{"formula": "aqueous conversion of [Ta(C2H3O2)(OH)5]⁻ (octahedral, singlet, ligand bound by 1 carboxyl O) to [TaO(C2H3O2)(OH)3]⁻ (octahedral, singlet, ligand bound by 2 carboxyl O)", "case": "balanced by liquid water; ligand, in any protonation state: acetate", "xc": "r2SCAN-D4/SMD//B3LYP-D4 with no outer waters", "remark": "not checked against measurements", "standard-state Gibbs free energy change (25 °C) [kJ mol⁻¹]": -1.2}
{"formula": "aqueous conversion of [Ti(C4H3O5)(OH)(H2O)2] (distorted octahedral, singlet, ligand bound by 1 alcohol O and 2 carboxyl O) to [Ti(C4H5O5)(OH)3] (octahedral, singlet, ligand bound by 1 alcohol OH and 2 carboxyl O, protonated at carboxyl O and coordinated alcohol O)", "case": "balanced by liquid water; ligand, in any protonation state: L-malate", "xc": "r2SCAN-D4/SMD//B3LYP-D4 with no outer waters", "remark": "not checked against measurements", "standard-state Gibbs free energy change (25 °C) [kJ mol⁻¹]": 15.1}
{"formula": "the aqueous conversion of [Fe(NO3)2(H2O)4]⁺ (octahedral, sextet, ligand bound by 2 O) to [Fe(NO3)2(H2O)3]⁺ (pentagonal bipyramidal, sextet, ligand bound by 4 O)", "case": "balanced by liquid water; ligand, in any protonation state: nitrate", "xc": "r2SCAN-D4/SMD//B3LYP-D4 with no outer waters", "remark": "not checked against measurements", "standard-state Gibbs free energy change (25 °C) [kJ mol⁻¹]": -24.8}
{"formula": "the aqueous conversion of [HfCl(OH)(H2O)6]²⁺ (dodecahedral, singlet) to [HfCl(OH)(H2O)5]²⁺ (pentagonal bipyramidal, singlet)", "case": "balanced by liquid water", "xc": "r2SCAN-D4/SMD//B3LYP-D4 with no outer waters", "remark": "not checked against measurements", "standard-state Gibbs free energy change (25 °C) [kJ mol⁻¹]": -2.0}
{"formula": "aqueous conversion of [TaO(C2H4NO2)2(OH)(H2O)] (distorted pentagonal bipyramidal, singlet, ligand bound by 2 amine N and 2 carboxyl O) to [TaO(C2H4NO2)(C2H5NO2)(OH)2] (octahedral, singlet, ligand bound by 1 amine N and 2 carboxyl O, protonated at amine N)", "case": "balanced by liquid water; ligand, in any protonation state: glycinate", "xc": "ωB97M-V/SMD//B3LYP-D4 with no outer waters", "remark": "not checked against measurements", "standard-state Gibbs free energy change (25 °C) [kJ mol⁻¹]": 9.3}
{"formula": "the aqueous conversion of [TiO(C2H3O2)(H2O)4]⁺ (distorted pentagonal bipyramidal, singlet, ligand bound by 2 carboxyl O) to [Ti(C2H3O2)(OH)2(H2O)2]⁺ (octahedral, singlet, ligand bound by 2 carboxyl O)", "case": "balanced by liquid water; ligand, in any protonation state: acetate", "xc": "PBE0-D3(BJ)/SMD//B3LYP-D4 with no outer waters", "remark": "not checked against measurements", "standard-state Gibbs free energy change (25 °C) [kJ mol⁻¹]": -6.3}
{"formula": "aqueous conversion of [Zn(NH3)2(H2O)4]²⁺ (octahedral, singlet) to [Zn(NH3)2(H2O)3]²⁺ (trigonal bipyramidal, singlet)", "case": "equation balanced using liquid H2O", "xc": "ωB97M-V/SMD//B3LYP-D4 with 12 explicit outer waters and a learned potential's vibrations", "remark": "not checked against measurements; unsure by about 10 kJ/mol", "standard-state Gibbs free energy change (25 °C) [kJ mol⁻¹]": 10.0}
{"formula": "aqueous conversion of [CeF4(H2O)2]⁻ (distorted octahedral, doublet) to [CeF4(H2O)]⁻ (trigonal bipyramidal, doublet)", "case": "equation balanced using liquid H2O", "xc": "ωB97M-V/SMD//B3LYP-D4 with no outer waters", "remark": "not checked against measurements", "standard-state Gibbs free energy change (25 °C) [kJ mol⁻¹]": -6.8}
{"formula": "aqueous conversion of [CeF2(H2O)6]⁺ (dodecahedral, doublet) to [CeF2(H2O)5]⁺ (pentagonal bipyramidal, doublet)", "case": "equation balanced using liquid H2O", "xc": "PBE0-D3(BJ)/SMD//B3LYP-D4 with no outer waters", "remark": "not checked against measurements", "standard-state Gibbs free energy change (25 °C) [kJ mol⁻¹]": -1.5}
{"formula": "aqueous conversion of [Al(C6H6O7)(H2O)3]⁺ (octahedral, singlet, ligand bound by 1 alcohol OH and 2 carboxyl O, protonated at carboxyl O and coordinated alcohol O) to [Al(C6H6O7)(H2O)4]⁺ (octahedral, singlet, ligand bound by 1 alcohol O and 1 carboxyl O, protonated at carboxyl O ×2)", "case": "balanced by liquid water; ligand, in any protonation state: citrate", "xc": "r2SCAN-D4/SMD//B3LYP-D4 with no outer waters", "remark": "not checked against measurements", "standard-state Gibbs free energy change (25 °C) [kJ mol⁻¹]": 15.4}
{"formula": "aqueous conversion of [Ag(C6H5N3)(H2O)3]⁺ (roughly tetrahedral, singlet, ligand bound by 1 ring N, protonated at ring N) to [Ag(C6H5N3)(H2O)2]⁺ (T-shaped, singlet, ligand bound by 1 ring N, protonated at ring N)", "case": "balanced by liquid water; ligand, in any protonation state: benzotriazole", "xc": "ωB97M-V/SMD//B3LYP-D4 with no outer waters", "remark": "not checked against measurements; a structure keeps a stray imaginary mode", "standard-state Gibbs free energy change (25 °C) [kJ mol⁻¹]": -19.9}
{"formula": "aqueous conversion of [Cu(C2H8N2)(H2O)]⁺ (distorted trigonal planar, singlet, ligand bound by 2 amine N) to [Cu(C2H8N2)(H2O)2]⁺ (tetrahedral, singlet, ligand bound by 2 amine N)", "case": "balanced by liquid water; ligand, in any protonation state: ethylenediamine", "xc": "LC-ωPBE-D3(BJ)/SMD//B3LYP-D4 with no outer waters", "remark": "not checked against measurements", "standard-state Gibbs free energy change (25 °C) [kJ mol⁻¹]": 12.6}
{"formula": "aqueous conversion of [Ru(C2H7O7P2)(H2O)5]²⁺ (octahedral, doublet, ligand bound by 1 phosphoryl O, protonated at alcohol O and phosphoryl O ×3) to [Ru(C2H7O7P2)(H2O)4]²⁺ (octahedral, doublet, ligand bound by 1 alcohol OH and 1 phosphoryl O, protonated at coordinated alcohol O and phosphoryl O ×3)", "case": "balanced by liquid water; ligand, in any protonation state: 1-hydroxyethane-1,1-diphosphonate", "xc": "PBE0-D3(BJ)/SMD//B3LYP-D4 with no outer waters", "remark": "not checked against measurements", "standard-state Gibbs free energy change (25 °C) [kJ mol⁻¹]": 9.8}
{"formula": "reaction [TaF(OH)5]⁻ (octahedral, singlet) → [TaOF(OH)3]⁻ (trigonal bipyramidal, singlet) in water", "case": "equation balanced using liquid H2O", "xc": "r2SCAN-D4/SMD//B3LYP-D4 with no outer waters", "remark": "not checked against measurements", "standard-state Gibbs free energy change (25 °C) [kJ mol⁻¹]": 7.0}
{"formula": "aqueous conversion of [Ru(C4H5O6)(H2O)4]²⁺ (octahedral, doublet, ligand bound by 1 alcohol O and 1 carboxyl O, protonated at alcohol O and carboxyl O ×2) to [Ru(C4H5O6)(H2O)4]²⁺ (octahedral, doublet, ligand bound by 1 alcohol OH and 1 carboxyl O, protonated at alcohol O, carboxyl O and coordinated alcohol O)", "case": "ligand, in any protonation state: L-tartrate", "xc": "r2SCAN-D4/SMD//B3LYP-D4 with no outer waters", "remark": "not checked against measurements", "standard-state Gibbs free energy change (25 °C) [kJ mol⁻¹]": 11.9}
{"formula": "aqueous conversion of [Si(C2HO4)(OH)3(H2O)] (trigonal bipyramidal, singlet, ligand bound by 1 carboxyl O, protonated at carboxyl O) to [Si(C2O4)(OH)2(H2O)2] (octahedral, singlet, ligand bound by 2 carboxyl O)", "case": "balanced by liquid water; ligand, in any protonation state: oxalate", "xc": "PBE0-D3(BJ)/SMD//B3LYP-D4 with no outer waters", "remark": "not checked against measurements", "standard-state Gibbs free energy change (25 °C) [kJ mol⁻¹]": 17.0}
{"formula": "aqueous conversion of [Cu(C2H8N2)(H2O)3]²⁺ (square pyramidal, doublet, ligand bound by 2 amine N) to [Cu(C2H8N2)(H2O)2]²⁺ (square planar, doublet, ligand bound by 2 amine N)", "case": "balanced by liquid water; ligand, in any protonation state: ethylenediamine", "xc": "ωB97M-V/SMD//B3LYP-D4 with no outer waters", "remark": "not checked against measurements", "standard-state Gibbs free energy change (25 °C) [kJ mol⁻¹]": 14.1}
{"formula": "aqueous conversion of [MnF4(H2O)2]⁻ (octahedral, quintet) to [MnF4(H2O)]⁻ (square pyramidal, quintet)", "case": "equation balanced using liquid H2O", "xc": "r2SCAN-D4/SMD//B3LYP-D4 with no outer waters", "remark": "not checked against measurements", "standard-state Gibbs free energy change (25 °C) [kJ mol⁻¹]": 3.5}
{"formula": "the aqueous conversion of [Ba(H2PO4)(H2O)8]⁺ (tricapped trigonal prismatic, singlet, ligand bound by 1 phosphoryl O, protonated at phosphoryl O ×2) to [Ba(H2PO4)(H2O)7]⁺ (square antiprismatic, singlet, ligand bound by 1 phosphoryl O, protonated at phosphoryl O ×2)", "case": "balanced by liquid water; ligand, in any protonation state: phosphate", "xc": "LC-ωPBE-D3(BJ)/SMD//B3LYP-D4 with no outer waters", "remark": "not checked against measurements", "standard-state Gibbs free energy change (25 °C) [kJ mol⁻¹]": -11.9}
{"formula": "aqueous conversion of [Ce(C2H5O7P2)(OH)(H2O)4]⁻ (capped trigonal prismatic, doublet, ligand bound by 2 phosphoryl O, protonated at alcohol O and phosphoryl O) to [Ce(C2H5O7P2)(OH)(H2O)3]⁻ (octahedral, doublet, ligand bound by 2 phosphoryl O, protonated at alcohol O and phosphoryl O)", "case": "balanced by liquid water; ligand, in any protonation state: 1-hydroxyethane-1,1-diphosphonate", "xc": "ωB97M-V/SMD//B3LYP-D4 with 12 explicit outer waters and a learned potential's vibrations", "remark": "not checked against measurements; unsure by about 10 kJ/mol", "standard-state Gibbs free energy change (25 °C) [kJ mol⁻¹]": 27.0}
{"formula": "aqueous conversion of [HfCl(H2O)7]³⁺ (dodecahedral, singlet) to [HfCl(H2O)8]³⁺ (capped square antiprismatic, singlet)", "case": "equation balanced using liquid H2O", "xc": "PBE0-D3(BJ)/SMD//B3LYP-D4 with no outer waters", "remark": "not checked against measurements", "standard-state Gibbs free energy change (25 °C) [kJ mol⁻¹]": 30.8}
{"formula": "aqueous conversion of [Bi(C2H8N2)(H2O)5]³⁺ (distorted pentagonal bipyramidal, singlet, ligand bound by 2 amine N) to [Bi(C2H9N2)(OH)(H2O)4]³⁺ (pentagonal pyramidal, singlet, ligand bound by 1 amine N, protonated at amine N)", "case": "balanced by liquid water; ligand, in any protonation state: ethylenediamine", "xc": "ωB97M-V/SMD//B3LYP-D4 with no outer waters", "remark": "not checked against measurements", "standard-state Gibbs free energy change (25 °C) [kJ mol⁻¹]": 5.6}
{"formula": "aqueous conversion of [Cu(CH4N2O)(H2O)2]⁺ (distorted T-shaped, singlet, ligand bound by 1 carbonyl O) to [Cu(CH4N2O)(H2O)]⁺ (linear, singlet, ligand bound by 1 carbonyl O)", "case": "balanced by liquid water; ligand, in any protonation state: urea", "xc": "ωB97M-V/SMD//B3LYP-D4 with no outer waters", "remark": "not checked against measurements", "standard-state Gibbs free energy change (25 °C) [kJ mol⁻¹]": -4.2}
{"formula": "aqueous conversion of [Ru(HO2)2(OH)2(H2O)2] (octahedral, triplet, ligand bound by 2 O, protonated at O ×2) to [Ru(HO2)(O2)(OH)(H2O)2] (trigonal bipyramidal, singlet, ligand bound by 2 O, protonated at O)", "case": "balanced by liquid water; ligand, in any protonation state: peroxide", "xc": "PBE0-D3(BJ)/SMD//B3LYP-D4 with no outer waters", "remark": "not checked against measurements", "standard-state Gibbs free energy change (25 °C) [kJ mol⁻¹]": 7.7}
{"formula": "aqueous conversion of [NbO(C2O4)(OH)(H2O)2] (distorted octahedral, singlet, ligand bound by 2 carboxyl O) to [NbO(C2HO4)(OH)2(H2O)2] (octahedral, singlet, ligand bound by 1 carboxyl O, protonated at carboxyl O)", "case": "balanced by liquid water; ligand, in any protonation state: oxalate", "xc": "LC-ωPBE-D3(BJ)/SMD//B3LYP-D4 with no outer waters", "remark": "not checked against measurements", "standard-state Gibbs free energy change (25 °C) [kJ mol⁻¹]": 20.5}
{"formula": "aqueous conversion of [Ru(HO2)(OH)3(H2O)2] (octahedral, triplet, ligand bound by 1 O, protonated at O) to [Ru(HO2)(OH)3(H2O)] (trigonal bipyramidal, singlet, ligand bound by 1 O, protonated at O)", "case": "balanced by liquid water; ligand, in any protonation state: peroxide", "xc": "LC-ωPBE-D3(BJ)/SMD//B3LYP-D4 with no outer waters", "remark": "not checked against measurements", "standard-state Gibbs free energy change (25 °C) [kJ mol⁻¹]": 6.6}
{"formula": "aqueous conversion of [SnF(H2O)3]⁺ (distorted seesaw, singlet) to [SnF(H2O)2]⁺ (trigonal pyramidal, singlet)", "case": "equation balanced using liquid H2O", "xc": "ωB97M-V/SMD//B3LYP-D4 with no outer waters", "remark": "not checked against measurements", "standard-state Gibbs free energy change (25 °C) [kJ mol⁻¹]": 3.0}
{"formula": "aqueous conversion of [Al(C2H7O7P2)(H2O)4]²⁺ (octahedral, singlet, ligand bound by 2 phosphoryl O, protonated at alcohol O and phosphoryl O ×3) to [Al(C2H7O7P2)(H2O)5]²⁺ (octahedral, singlet, ligand bound by 1 phosphoryl O, protonated at alcohol O and phosphoryl O ×3)", "case": "balanced by liquid water; ligand, in any protonation state: 1-hydroxyethane-1,1-diphosphonate", "xc": "ωB97M-V/SMD//B3LYP-D4 with no outer waters", "remark": "not checked against measurements", "standard-state Gibbs free energy change (25 °C) [kJ mol⁻¹]": 0.7}
{"formula": "the aqueous conversion of [Zr(CO3)(OH)2(H2O)3] (pentagonal bipyramidal, singlet, ligand bound by 2 O) to [Zr(CO3)(OH)2(H2O)2] (trigonal prismatic, singlet, ligand bound by 2 O)", "case": "balanced by liquid water; ligand, in any protonation state: carbonate", "xc": "LC-ωPBE-D3(BJ)/SMD//B3LYP-D4 with no outer waters", "remark": "not checked against measurements", "standard-state Gibbs free energy change (25 °C) [kJ mol⁻¹]": 15.9}
{"formula": "aqueous conversion of C2H5O7P2³⁻ (singlet, closed by a hydrogen bond from an acidic OH to another of its oxygens, protonated at alcohol O and phosphoryl O) to C2H5O7P2³⁻ (singlet, protonated at alcohol O and phosphoryl O)", "case": "ligand, in any protonation state: 1-hydroxyethane-1,1-diphosphonate", "xc": "ωB97M-V/SMD//B3LYP-D4 with 12 explicit outer waters and a learned potential's vibrations", "remark": "not checked against measurements; unsure by about 10 kJ/mol", "standard-state Gibbs free energy change (25 °C) [kJ mol⁻¹]": 17.0}
{"formula": "aqueous conversion of [Hf(NH2O)(OH)(H2O)5]²⁺ (dodecahedral, singlet, ligand bound by 1 O on N and 1 amine N) to [Hf(NH2OH)(OH)2(H2O)4]²⁺ (pentagonal bipyramidal, singlet, ligand bound by 1 O on N, protonated at amine N)", "case": "balanced by liquid water; ligand, in any protonation state: hydroxylamine", "xc": "ωB97M-V/SMD//B3LYP-D4 with 12 explicit outer waters and a learned potential's vibrations", "remark": "not checked against measurements; unsure by about 10 kJ/mol", "standard-state Gibbs free energy change (25 °C) [kJ mol⁻¹]": 3.0}
{"formula": "aqueous conversion of [Co(C2H2N3)(H2O)5]⁺ (octahedral, quartet, ligand bound by 1 ring N) to [Co(C2H3N3)(OH)(H2O)3]⁺ (trigonal bipyramidal, quartet, ligand bound by 1 ring N, protonated at ring N)", "case": "balanced by liquid water; ligand, in any protonation state: 1,2,4-triazole", "xc": "ωB97M-V/SMD//B3LYP-D4 with no outer waters", "remark": "not checked against measurements", "standard-state Gibbs free energy change (25 °C) [kJ mol⁻¹]": 24.2}